First-principles data

Lu7Zr3Sb7 (space group P4/nmm) | r²SCAN+rVV10, from the Fermi surface | direction-averaged plasma frequency: 2.36 eV
Nb2CAs MAX phase | r²SCAN+rVV10, from the Fermi surface | direction-averaged plasma frequency: 5.19 eV
TiCo2Ni (space group P4/mmm) | r²SCAN, from the Fermi surface | direction-averaged plasma frequency: 3.98 eV
FeNiPt2 (space group P4/mmm) | r²SCAN, from the Fermi surface | direction-averaged plasma frequency: 6.25 eV
Ti2PTe2 (space group R-3m) | r²SCAN, from the Fermi surface | direction-averaged plasma frequency: 3.31 eV
Zr3Mo3As2P (space group P-62m) | PBE, from the Fermi surface | direction-averaged plasma frequency: 2.30 eV
ZrIrGe (space group Pnma) | r²SCAN, from the Fermi surface | direction-averaged plasma frequency: 2.94 eV
Nb4NiB (space group P4/mcc) | r²SCAN+rVV10, from the Fermi surface | direction-averaged plasma frequency: 2.54 eV
Hf3AlN (space group Cmcm) | r²SCAN+rVV10, from the Fermi surface | direction-averaged plasma frequency: 3.96 eV
NaMo6S8 (space group P-1) | r²SCAN, from the Fermi surface | direction-averaged plasma frequency: 1.31 eV
Zr6P2O (space group C2/m) | r²SCAN+rVV10, from the Fermi surface | direction-averaged plasma frequency: 2.83 eV
NaLaRhH6 (space group P42/mmc) | r²SCAN+rVV10, from the Fermi surface | direction-averaged plasma frequency: 1.96 eV
KCu4S3 (space group Cmcm) | PBE, from the Fermi surface | direction-averaged plasma frequency: 1.98 eV
TiMoBC (space group Cmcm) | r²SCAN+rVV10, from the Fermi surface | direction-averaged plasma frequency: 4.59 eV
Sr2OsN3 (space group Immm) | r²SCAN, from the Fermi surface | direction-averaged plasma frequency: 3.21 eV
NaTc3O9 (space group P-3m1) | PBEsol, from the Fermi surface | direction-averaged plasma frequency: 5.31 eV